Calculated properties

When CdK2S4Sn (space group I-4) is calculated with DFT (r2SCAN), the static permittivity is 11.0. We ran DFT (r2SCAN) on Ag3Bi2O6Tl (space group C2/m) and found that its energy of formation is -0.71 eV per atom. We ran DFT-PBEsol on Al4As2NP (space group P-42m) (-2% biaxial strain parallel to (001)) and found that its density of states within about 0.2 eV of the Fermi level is 0.058 states/eV per atom, its energy relative to the unstrained cell is 6.696 meV/atom and its mean in-plane stress, positive in tension is -2.941 GPa. When tetragonal zinc diphosphide (shear strain of +3% between the [001] and [100] directions) is calculated with DFT (r2SCAN) (remark: without LO-TO splitting), the top optical phonon is 482 cm⁻¹. We ran DFT-PBEsol on C2CoLu (space group Amm2) and found that its density of states within about 0.4 eV of the Fermi level is 0.424 states/eV per atom and its highest zone-centre vibration of the computed cell is 1327 cm⁻¹. When AsB2P (space group P-4m2) (at 16 GPa) is calculated with hybrid DFT (HSE06), the calculated smallest direct gap is 1.900 eV. We ran DFT-PBEsol on AlIn2Pd9 (space group Immm) (+2.4% biaxial strain in (001), no Poisson relaxation) (remark: without LO-TO splitting) and found that its top optical phonon is 225 cm⁻¹. We ran HISS+SOC on As2Fr4Zn (space group R-3m) and found that its calculated band gap is 0.93 eV.